{"formula": "LuScO3(11-20) surface", "sg": "P3m1", "case": "5.1 Å thick film", "xc": "GGA-PBE", "electron affinity χ [eV]": 1.39}
{"formula": "CuInSn2O6", "sg": "R3", "xc": "MACE-MPA-0 (machine-learned potential)", "formation energy [eV atom⁻¹]": -1.50}
{"formula": "La3Sc(0001) surface", "sg": "P6_3/mmc", "case": "14.2 Å thick film", "xc": "DFT-LDA", "DOS near EF (about ±0.2 eV) [states/eV per atom]": 1.963}
{"formula": "In2Ga3AlN6", "sg": "Pm", "case": "neutral Al-on-Ga antisite defect (site 3 of 3), 24 atoms per supercell, pure elements as reference", "xc": "PET-OMat-S (machine-learned potential)", "defect formation enthalpy ΔHf [eV]": -1.71}
{"formula": "Ba3ZrSnO7", "sg": "I4mm", "case": "neutral vacancy on the O sublattice (next to 1 Sn and 1 Zr), 24-atom simulation cell", "xc": "GGA-PBE", "theoretical largest eigenvalue gap in the neighborhood of the Fermi level [eV]": 0.818, "theoretical E_LUMO − E_HOMO [eV]": 0.818}
{"formula": "HfMoN2(11-20) surface", "sg": "P-6m2", "case": "8.9 Å thick film", "xc": "GGA-PBE", "DOS near EF (about ±0.2 eV) [states/eV per atom]": 0.617}
{"formula": "Mg2CdZnO4", "sg": "P3m1", "xc": "GGA-PBE", "hole effective mass (harmonic mean over directions) [mₑ]": 1.098, "isotropic shear modulus μ (Hill approximation) [GPa]": 35.57, "Young's modulus E in the Hill approximation [GPa]": 95.97, "elastic tensor component C11 [GPa]": 150.0, "elastic tensor component C12 [GPa]": 77.52}
{"formula": "Sc2GaAlO6", "sg": "R3", "case": "Hf replacing Sc (site 1 of 2), 1/8 substitution", "xc": "SevenNet-0 (machine-learned potential)", "ΔE_sub [eV]": 0.09}